Simulation summary

Crystal, Space group, System, Functional, Result, measured
monoclinic Pb2 S1 Se1, #12, +1% biaxial strain in the (001) plane, r2SCAN, lattice parameter a 14.40 angstrom; cell length b 4.340 angstrom; c-axis lattice parameter 7.374 angstrom; ρ_calc 7.681 g/cm^3; average distance from each atom to its closest neighbor 3.027 angstrom; smallest first-neighbour distance of sulfur 3.013 angstrom, -
trigonal Mo1 N6 Ta2 W3, #156, -, PBE, lattice parameter a 3.015 angstrom; c-axis lattice parameter 18.82 angstrom; ρ_calc 12.26 g/cm^3; average distance from each atom to its closest neighbor 1.983 angstrom; smallest first-neighbour distance of tungsten 1.963 angstrom; largest W–ligand distance in the first coordination shell 2.103 angstrom, -
spinel manganese gallate, -, -, PBEsol, lattice parameter a 8.434 angstrom; ρ_calc 5.721 g/cm^3; average distance from each atom to its closest neighbor 2.007 angstrom, "a = 8.435 Å (partly inverse spinel, inversion parameter 0.10)"
cubic La1 P12 Ru4, #204, -1.6% biaxial strain in the (111) plane, r2SCAN, lattice parameter a 8.019 angstrom; ρ_calc 5.894 g/cm^3; average distance from each atom to its closest neighbor 2.332 angstrom; smallest first-neighbour distance of phosphorus 2.266 angstrom; largest P–ligand distance in the first coordination shell 2.363 angstrom; strain component in the direction normal to (111) 0.989 %, "unstrained La1 P12 Ru4 (filled skutterudite, Im-3): a = 8.06 Å"
orthorhombic Gd2 In16 Pd4 Pt3, #65, -, PBE+U, lattice parameter a 12.25 angstrom; cell length b 20.38 angstrom; c-axis lattice parameter 4.521 angstrom, -
monoclinic As4 Er2 Mn3, #14, -, PBE, "lattice parameter a 6.877 angstrom; cell length b 7.003 angstrom; c-axis lattice parameter 7.281 angstrom; ∠(a, c) of the conventional cell 112.8 °", -
monoclinic Mo3 S3 Te5 W1, #6, at 3 GPa, rev-vdW-DF2, lattice parameter a 5.765 angstrom; cell length b 3.355 angstrom; c-axis lattice parameter 13.39 angstrom; ρ_calc 7.736 g/cm^3; average distance from each atom to its closest neighbor 2.531 angstrom; smallest first-neighbour distance of tellurium 2.704 angstrom, -
CsCl-type IrAl, -, -, r2SCAN, lattice parameter a 2.994 angstrom; ρ_calc 13.56 g/cm^3; average distance from each atom to its closest neighbor 2.593 angstrom, "a = 2.987 Å (B2, Ir-rich, nominal 49 at.% Al, powder metallurgy alloy, XRD), density = 13.709 g/cm³ (X-ray)"